Simulation summary

| formula | system | functional | remark | result |
|---|---|---|---|---|
| the reaction Ir(EtCp)(cod)* → Ir(cyclo[CCH2CH2CHCHCH2CH2CH])(EtCp)* + H* on Ir(211) precovered with 1.1 (EtCp) per nm² | 1.82 nm² cell, cod: 1,5-cyclooctadiene | harmonic transition-state theory on rev-vdW-DF2 | this method missed its lab check on clean surfaces' barriers; the layer rearranges into a higher form than its reference, and a lower one may exist; an adsorbate's ring lies on the surface, and has nearly left its metal; the barrier may be far too high, as the path may not begin at the reactant's lowest pose; the search may have missed a lower arrangement of the layer; may be too fast, as any rise to the separated fragments isn't counted | 200 °C forward rate constant, log10(k/s⁻¹) 5.0; 300 °C forward rate constant, log10(k/s⁻¹) 6.4; 400 °C forward rate constant, log10(k/s⁻¹) 7.4 |
| reaction MoH2Cp2* → MoH2(cyclo[CCHCHCHCH])(Cp)* + H* on Mo(110) | - | harmonic transition-state theory on optB88-vdW//rev-vdW-DF2 | the same calculation in rev-vdW-DF2 missed its lab check on barriers; an adsorbate's ring lies on the surface, and has nearly left its metal; it probably has a faster way to split | 200 °C forward rate constant, log10(k/s⁻¹) 3.8; 300 °C forward rate constant, log10(k/s⁻¹) 5.4; 400 °C forward rate constant, log10(k/s⁻¹) 6.6; log10(k_rev/s⁻¹) at 300 °C, per site at unit coverages -1.8 |
| Si2H6(a) → SiH3SiH2(a) + H(a) on Rh(211) precovered with 1.7 hexafluoroacetylacetonato ligands/nm² | 1.78 nm² cell, hfac: hexafluoroacetylacetonate | harmonic transition-state theory on RPBE//rev-vdW-DF2 | an adsorbed state may be short-lived; only a state on top of the layer, and a chemisorbed one may have been missed; it may split as it lands; the layer has a lower arrangement that the search missed; the search may have missed a lower arrangement of the layer; the saddle is mainly another motion than the bond's breaking; the reactant is unbound in this method, so this means little | 200 °C forward rate constant, log10(k/s⁻¹) 1.7; 300 °C forward rate constant, log10(k/s⁻¹) 3.3; 400 °C forward rate constant, log10(k/s⁻¹) 4.4 |